crystal  system  method  remark  result
a Si dangling bond (backed by one Ge, one O and one Si) near the interface of HfO2/SiO2 on Si0.5Ge0.5(001) strained to Si  0.7 Å into the Si0.5Ge0.5 from interface 1, the upper (001) face of Si0.5Ge0.5 against SiO2, total charge +1, reaction: Si-H → bare Si + H in a nearby bond  r2SCAN  one path at one site in one model; the same calculation in HSE06 missed its lab check  transition-state total energy relative to the neutral passivated site plus a hole at the Si0.5Ge0.5 valence-band edge 3.09 eV; final-state energy relative to the neutral passivated site and a hole at the Si0.5Ge0.5 valence-band maximum 2.30 eV
AlHCl2(ads) → AlHCl(ads) + Cl(ads) on Al/Cu-terminated η2-CuAl(001) in the b < c < a axis setting  -  RPBE//rev-vdW-DF2  this method puts whole depositions too far uphill  ΔE_rxn (species adsorbed separately) -0.16 eV
glassy InGaZnO4  O atom (bonded to 2 Ga and 2 Zn; 3.30 Å from the defect) at an O vacancy (charge +2; the missing O was bonded to 1 In, 1 Ga and 2 Zn; nearest metals Zn at 2.2 Å, Zn at 2.4 Å, Ga at 2.5 Å, In at 2.6 Å and Ga at 3.5 Å)  r2SCAN  not checked against measurements; a learned potential made the glass; without the cell's charged background, about 0.2 eV higher per unit of positive charge; with the core hole its sign may differ  initial-state oxygen 1s core-electron binding energy minus its mean value in the film without defects 0.31 eV; defect-induced initial-state shift in the O 1s binding energy of the same atom 0.06 eV
the reaction SiH3Cl* → SiH3* + Cl* on Co/Si-terminated CoSi(100) precovered with 1.9 (Cp) per nm²  1.56 nm² cell  harmonic transition-state theory on r2SCAN+rVV10//rev-vdW-DF2  the same calculation in rev-vdW-DF2 missed its lab check on clean surfaces' barriers; the barrier may be too high, as the path starts above the reactants' lowest state; the slab's lower magnetic state isn't used  log10 of the reverse reaction rate per site in s⁻¹ at unit coverages and 300 °C 5.9; log10 of the reactive uptake coefficient at 300 °C, excluding site blocking by the layer 0.0
hydrogen-passivated Si(100)-2×1 surface with a single H on every dimer atom  C atom (in C5H7CuO2; bonded to H and 2 C) of the adsorbed product of the step Si-H* + Cu(acac)2 → Si-Cu(acac)* + Hacac, coverage 0.85 per nm²  HSE06 ΔSCF on r2SCAN+rVV10 geometries  not checked against measurements; the product may have lower forms  C 1s BE shift from C with 4 bonded H neighbors in CH4 vapor -2.32 eV
otherwise H-passivated Ge(001)-2×1 surface  reaction GeH2* → Ge* + H2(g) (elimination from an adsorbed fragment; the group's H leaves with one of its own H atoms) bridging neighbouring atoms of two dimers in one row (Ge and Ge), 2.56 nm² cell  HSE06-D3(BJ)//r2SCAN+rVV10  not checked against measurements  activation energy barrier (Ea) 1.66 eV; reverse barrier from the adsorbed products 1.12 eV
Si0.5Ge0.5(100)-(2×1), with one Cl on each dimer atom  one impact of a neutral 35 eV Ar atom, incident along the normal, aimed at a point 0.1 Å from the highest atom, which is Cl, on a line that passes 0.10 Å from Cl 2.0 Å above the top and 0.75 Å from Ge at the top, slab at 0 K, at the moment of the greatest force on the projectile  r2SCAN  not checked against measurements; one trajectory, not a mean  potential energy U, with U = 0 for the slab at rest and the projectile infinitely far away 18.79 eV
(Ca, Ta)-codoped t-HfO2 (P42/nmc) with dopants on 3.12% and 6.25% of cation sites, respectively  stress-free, one quasi-random Hf29Ta2CaO64 cell  r2SCAN+rVV10  the tetragonal cell is distorted, and is tetragonal only on average  volume per cation 33.10 Å^3
amorphous HfO2 after 2.5 per nm² O-to-2 Cl replacements on the bare surface  recoil ejection of HfCl4 from the surface, kick along the outward normal to the group HfCl4 as a whole with ligands that it shared with its neighbours, which has 2 Hf-O and 4 Cl-Hf bonds to the surface and whose Hf lies 2.38 Å below the highest atom, 1.19 nm² cell at 0 K  r2SCAN  a learned potential made the glass  mean Hf–O anchoring bond length, pre-kick 1.96 Å; mean Cl–Hf anchoring bond length, pre-kick 2.64 Å; mean internal Hf-Cl bond length of the group before the kick 2.59 Å; Q_Bader(group) before recoil -0.17 e; q(Hf) of the kicked atom (Bader partitioning, before recoil) 2.48 e; pre-recoil average Bader net charge of the hafnium atoms bonded to it 2.56 e
the reaction Si2H6* → SiH3SiH2* + H* on Si-terminated Mo3Si(110) precovered with 8.9 Cl per nm²  1.35 nm² cell  harmonic transition-state theory on rev-vdW-DF2  this method missed its lab check on clean surfaces' barriers; an adsorbed state may be short-lived; the layer rearranges into a higher form than its reference, and a lower one may exist; no saddle, and the path may rise further  log10 k_fwd (s⁻¹) at 200 °C -0.5; log10 k_fwd (s⁻¹) at 300 °C 1.3; log10 k_fwd (s⁻¹) at 400 °C 2.6
an S vacancy near the interface of amorphous HfO2 on monolayer MoS2  1.5 Å into the monolayer MoS2 from interface 1, at a site bonded to 3 Mo  HISS  one site in one model; a nearby site is lower; a lower state of another sort isn't counted; a broken-symmetry spin state; the same calculation in HSE06 missed its lab check  U_eff = E(q+1) + E(q−1) − 2E(q) at q = 0 0.97 eV; U_eff = E(q+1) + E(q−1) − 2E(q) at q = -1 0.73 eV
(0001) face of hexagonal-phase La2O3 after hydroxylation, with OH at an areal density of 10.0 nm⁻²  Cl atom (in AlCl; bonded to Al) of the adsorbed product of the step O-H* + O-AlMeCl* → (O)2AlCl* + CH4 (earlier: AlMe2Cl monomer binds at O-H and loses Me as CH4), coverage 0.83 per nm²  r2SCAN ΔSCF on r2SCAN+rVV10 geometries  its lab check passed, but had no case like this; one of several forms of this termination; the surface is metastable, as it has a lower form; the product may have lower forms; a little less sure, as it converged slowly  Cl 2p3/2 binding energy (referenced to the vacuum level of the adsorbate-free surface, calibrated to one measured line) 202.57 eV